Simulation summary

DFT-PBEsol run on cesium hexafluoroscandate (I4/m, tetragonal) finished: static dielectric constant ε0 = 10.6
DFT-PBEsol run on VCu₂CsS₄ (Ama2, orthorhombic) finished: static dielectric constant ε0 = 8.4
DFT-PBEsol run on CuMgCsSe₂ (Cmme, orthorhombic) finished: static dielectric constant ε0 = 9.5
DFT-PBEsol run on wurtzite boron arsenide (P6₃mc, hexagonal) finished: static dielectric constant ε0 = 9.8
DFT (r2SCAN) run on Cs2LiScCl6 (Fm-3m), at 1 GPa finished: static dielectric constant ε0 = 9.7
DFT-PBEsol run on AlInSTe (Pm, monoclinic), +1% biaxial strain parallel to (001) finished: static dielectric constant ε0 = 20.0
SG4 run on cadmium sulfide (R3m, rhombohedral) (remark: doubtful) finished: static dielectric constant ε0 = 9.6; vs expt.: CdS (P63mc): static permittivity 9.53 (compressional-mode transducer orientation)
DFT-PBEsol run on BaGeAs₂O₈ (C2/m, monoclinic) finished: static dielectric constant ε0 = 12.2
DFT (r2SCAN) run on Ba4SbCl5 (Immm) finished: static dielectric constant ε0 = 8.9
DFT-PBEsol run on zirconia (Pca2₁, orthorhombic) finished: static dielectric constant ε0 = 26.2; vs expt.: ZrO2 (phase not stated): static permittivity 25 (approximate value)
DFT (r2SCAN) run on scheelite-type calcium molybdate (I4₁/a, tetragonal), +1% biaxial strain parallel to (110) finished: static dielectric constant ε0 = 11.0; vs expt.: unstrained CaMoO4 (I41/a): static permittivity 10.8 (ceramic, at microwave frequency)
DFT (r2SCAN) run on Mg2PN3 (Cmc21), -1% biaxial strain in the (100) plane finished: static dielectric constant ε0 = 9.2
r2SCAN+D3(BJ)-ATM run on orthorhombic calcium zirconate (Pnma, orthorhombic) finished: static dielectric constant ε0 = 35.9; vs expt.: static permittivity 28 (perovskite, ceramic, approximate)
DFT (r2SCAN) run on KClF₂ (R-3m, rhombohedral) finished: static dielectric constant ε0 = 6.0
DFT-PBEsol run on PtSrTeO₆ (P312, trigonal), -3% biaxial strain parallel to (0001) finished: static dielectric constant ε0 = 8.9
DFT-PBEsol run on LiTiPtTl (F-43m) finished: static dielectric constant ε0 = 31.8
DFT (r2SCAN) run on CdZn3S4 (Amm2), +0.8% biaxial strain in the (001) plane finished: static dielectric constant ε0 = 8.9
DFT (r2SCAN) run on ZrSc₂CaO₆ (R3, rhombohedral), sheared by +3.6% between the [11-20] and [0001] axes finished: static dielectric constant ε0 = 17.6
DFT-PBEsol run on Al₅Sb₃Se₃ (Pmm2, orthorhombic) (remark: doubtful) finished: static dielectric constant ε0 = 11.1
DFT (r2SCAN) run on CdLiNaSiS₂Se₂ (P1, triclinic) finished: static dielectric constant ε0 = 7.6
DFT-PBEsol run on GaAgGeSeS₃ (P1, triclinic), lattice parameters set to NaGaGeSeS₃ values finished: static dielectric constant ε0 = 11.8
DFT-PBEsol run on ZnGa2SeSTe2 (P1), -3% biaxial strain in the (100) plane (remark: doubtful) finished: static dielectric constant ε0 = 12.4
DFT (r2SCAN) run on AgScSnO4 (I-4) finished: static dielectric constant ε0 = 7.8
DFT-PBEsol run on ScLu₂YO₆ (P1, triclinic) finished: static dielectric constant ε0 = 13.4